Calculated properties

Formula	Symmetry	Theory	Result
Ga2CoSe4	P-3m1	r²SCAN+rVV10	plasma energy ħω_p 1.48 eV; r.m.s. Fermi speed 3.33 ×10⁵ m/s; product of electrical resistivity ρ and carrier mean free path λ 77.7 ×10⁻¹⁶ Ω m²; ω_p,min 0.45 eV; highest plasma frequency ω_p in any direction 1.78 eV; ρλ product along the best axis 53.4 ×10⁻¹⁶ Ω m²
YPtGa5	P4/mmm	r²SCAN	Im ε_inter at ħω = 3 eV 16; Im ε_inter at ħω = 5 eV 9.3
iron monoaluminide (FeAl)	Cm	r²SCAN	average net Bader charge per Fe atom -1.05 e; average net Bader charge per Al atom 1.05 e
Cl3AsF6	P2_1/c	r²SCAN+rVV10	V_zz at the As nucleus -0.63 ×10²¹ V/m²; asymmetry parameter η of the As EFG tensor 0.82; magnitude of the As quadrupole coupling constant 4.74 MHz; frequency of the uppermost As NQR line 2.62 MHz